At the DD-RSH-CAM level, an Ag-for-Zn substitution (Ag$_{\mathrm{Zn}}$) in GaInZnO$_4$ (R3m) (remark: this method missed its lab check on levels) shows an emission FWHM at 300 K for electron capture in charge state +1 of 0.58 eV. At the PBEsol ΔSCF on r2SCAN+rVV10 geometries level, a C atom (bonded to 2 H and 2 C; C-C 1.52 Å) of intact adsorbed BuSH on bare Rh(111) (coverage 1.01 per nm²) (remark: its lab check passed, but had no case like this; at best metastable, as a reacted form is lower) shows a BE(C 1s) relative to the Fermi edge with single-line experimental calibration of 284.49 eV.